First-principles data

formula, method, remark, result
crystalline Ti3WN4 on amorphous HfO2 with 7 O/nm² between them, r2SCAN, a learned potential made the glass, work function of the metal surface exposed by separating the interface 6.265 eV
"amorphous HfSiO4 with a crystalline MoNi overlayer, interfacial oxygen 2 nm⁻²", r2SCAN, a learned potential made the glass, work function of the metal surface exposed by separating the interface 4.649 eV; W_sep (unrelaxed) 1.610 J/m2
"amorphous Al2O3 with a crystalline Al3Mg overlayer, interfacial oxygen 2 nm⁻²", r2SCAN, a learned potential made the glass, work function of the metal surface exposed by separating the interface 3.823 eV; W_sep (unrelaxed) 2.133 J/m2
amorphous Al2O3 with a largely disordered RuSr overlayer, r2SCAN, a learned potential made the glass, work function of the metal surface exposed by separating the interface 2.563 eV; W_sep (unrelaxed) 3.252 J/m2
"amorphous ZrO2 with a crystalline MoTaN2 overlayer, interfacial oxygen 2 nm⁻²", r2SCAN, a learned potential made the glass, work function of the metal surface exposed by separating the interface 4.748 eV; W_sep (unrelaxed) 3.845 J/m2
amorphous ZrO2 with a BeSr overlayer, r2SCAN, a learned potential made the glass, work function of the metal surface exposed by separating the interface 2.821 eV; W_sep (unrelaxed) 3.130 J/m2
amorphous HfO2 with a crystalline TiZr overlayer, r2SCAN, a learned potential made the glass, work function of the metal surface exposed by separating the interface 3.593 eV; W_sep (unrelaxed) 4.810 J/m2
amorphous ZrO2 with a PtRe overlayer, r2SCAN, a learned potential made the glass, work function of the metal surface exposed by separating the interface 4.807 eV; W_sep (unrelaxed) 2.010 J/m2
"amorphous HfSiO4 with a largely disordered Zr3La overlayer, interfacial oxygen 4.5 nm⁻²", r2SCAN, a learned potential made the glass, work function of the metal surface exposed by separating the interface 2.804 eV
"amorphous ZrO2 with a crystalline WZrC2 overlayer, interfacial oxygen 4.5 nm⁻²", r2SCAN, a learned potential made the glass, work function of the metal surface exposed by separating the interface 4.927 eV
amorphous HfO2 with a BiTi overlayer, r2SCAN, a learned potential made the glass, work function of the metal surface exposed by separating the interface 3.786 eV; W_sep (unrelaxed) 1.134 J/m2
amorphous HfO2 with an Os3Pt overlayer, r2SCAN, a learned potential made the glass, work function of the metal surface exposed by separating the interface 4.936 eV; W_sep (unrelaxed) 2.160 J/m2
HfNi on amorphous Al2O3, r2SCAN, a learned potential made the glass, work function of the metal surface exposed by separating the interface 3.627 eV; W_sep (unrelaxed) 2.932 J/m2
"amorphous HfSiO4 with a crystalline WC overlayer, interfacial oxygen 2 nm⁻²", r2SCAN, a learned potential made the glass, work function of the metal surface exposed by separating the interface 5.070 eV; W_sep (unrelaxed) 1.409 J/m2
amorphous Al2O3 with a crystalline Ni overlayer, r2SCAN, a learned potential made the glass, work function of the metal surface exposed by separating the interface 4.817 eV; W_sep (unrelaxed) 1.545 J/m2
"amorphous HfO2 with a crystalline Ag3Mo overlayer, interfacial oxygen 4.5 nm⁻²", r2SCAN, a learned potential made the glass, work function of the metal surface exposed by separating the interface 5.602 eV; W_sep (unrelaxed) 3.551 J/m2
amorphous HfO2 with a crystalline V overlayer, r2SCAN, a learned potential made the glass, work function of the metal surface exposed by separating the interface 4.660 eV; W_sep (unrelaxed) 3.660 J/m2
"amorphous Al2O3 with a crystalline PtTa overlayer, interfacial oxygen 2 nm⁻²", r2SCAN, a learned potential made the glass, work function of the metal surface exposed by separating the interface 4.848 eV; W_sep (unrelaxed) 3.021 J/m2
amorphous HfO2 with a crystalline Zr3Hf overlayer, r2SCAN, a learned potential made the glass, work function of the metal surface exposed by separating the interface 3.863 eV; W_sep (unrelaxed) 3.996 J/m2
amorphous Al2O3 with a Fe3Y overlayer, r2SCAN, a learned potential made the glass, work function of the metal surface exposed by separating the interface 2.999 eV; W_sep (unrelaxed) 2.774 J/m2
amorphous HfO2 with a CaTi overlayer, r2SCAN, a learned potential made the glass, work function of the metal surface exposed by separating the interface 2.845 eV; W_sep (unrelaxed) 3.063 J/m2
amorphous ZrO2 with a Sn3Ta overlayer, r2SCAN, a learned potential made the glass, work function of the metal surface exposed by separating the interface 4.229 eV; W_sep (unrelaxed) 0.713 J/m2
crystalline W3VN4 on amorphous HfO2 with 2 O/nm² between them, r2SCAN, a learned potential made the glass, work function of the metal surface exposed by separating the interface 4.838 eV; W_sep (unrelaxed) 3.254 J/m2
largely disordered SrTi on amorphous Al2O3 with 7 O/nm² between them, r2SCAN, a learned potential made the glass, work function of the metal surface exposed by separating the interface 2.880 eV